With DFT-PBEsol, we obtain for AcHO2 (space group P21/m) an average electron effective mass of 0.38 mₑ.

Calculations on a two-dimensional (2D) nanosheet of ZrHfS2Se2 (space group Pm, No. 6) (1 layer thick) with r2SCAN+D3(BJ) (remark: doubtful) yield an average electron effective mass of 0.47 mₑ.

Calculations on a two-dimensional (2D) nanosheet of ZrTeHI (space group R3m, No. 160) (2 ML) with rVV10 yield an average electron effective mass of 1.29 mₑ.

Calculations on BiTaY2O8 (space group I-4m2, No. 119) with r2SCAN+rVV10 yield an average electron effective mass of 0.79 mₑ.

Calculations on a two-dimensional (2D) nanosheet of CaOCl (space group C2/m, No. 12) (3 ML) with vdW-DF-C09 (remark: doubtful) yield an average electron effective mass of 0.87 mₑ.

With rev-vdW-DF2, we obtain for Cd5Hg3O8 (space group P1) an average electron effective mass of 2.21 mₑ.

Calculations on ScOCl (space group Pmmn, No. 59) with HSE06+D3 (remark: doubtful) yield an average electron effective mass of 1.75 mₑ.

With GLLB-SC, we obtain for BaCaCdAsBi (space group Cmc21, No. 36) an average electron effective mass of 0.09 mₑ.

Calculations on Al2MgSe4 (space group R-3m, No. 166) with HLE17 yield an average electron effective mass of 0.24 mₑ.

With DFT-PBEsol, we obtain for MgCa2TeS2 (space group Immm, No. 71) (remark: doubtful) an average electron effective mass of 0.44 mₑ.

With DFT-r2SCAN, we obtain for AlYCO (space group R-3m, No. 166) an average electron effective mass of 0.39 mₑ.

Calculations on Al4GaInP6 (space group P1, No. 1) with DFT (LDA) (remark: doubtful) yield an average electron effective mass of 0.33 mₑ.

Calculations on PtSn2HfSe8 (space group Cm, No. 8) with r2SCAN+D3(BJ) yield an average electron effective mass of 0.52 mₑ.

With rMS-RPBEl, we obtain for Rb5ClI4 (space group Immm, No. 71) an average electron effective mass of 0.39 mₑ.

Calculations on InScS3 (space group P21/m, No. 11) with HSEsol yield an average electron effective mass of 0.83 mₑ.

With DFT-PBEsol, we obtain for MgTiNi2Bi2 (space group I-42d) (remark: doubtful: the gap is so narrow that the bands may be inverted) an average electron effective mass of 0.72 mₑ.

With rev-vdW-DF2, we obtain for Bi7ScO4S8 (space group I4mm, No. 107) an average electron effective mass of 0.36 mₑ.

Calculations on BeRb4P2 (space group R-3m, No. 166) with DFT-r2SCAN yield an average electron effective mass of 0.32 mₑ.

With SCAN, we obtain for a two-dimensional (2D) nanosheet of HfTeHI (space group R3m, No. 160) (2 ML) an average electron effective mass of 1.41 mₑ.

With DFT-HSE06, we obtain for LiNaO2 (space group P63/mmc, No. 194) an average electron effective mass of 0.56 mₑ.

Calculations on PtSn2S6 (space group C2/m, No. 12) with HSE06+D3 yield an average electron effective mass of 0.45 mₑ.

Calculations on a two-dimensional (2D) nanosheet of ZnPbSeTe (space group P3m1, No. 156) (3 ML) with r2SCAN+D3(BJ) yield an average electron effective mass of 0.17 mₑ.

Calculations on CuBa2LiP2 (space group P-6m2, No. 187) with DFT-HSE06 yield an average electron effective mass of 0.58 mₑ.

Calculations on Cu2ScYO2Te2 (space group P4mm, No. 99) with DFT-PBEsol yield an average electron effective mass of 1.19 mₑ.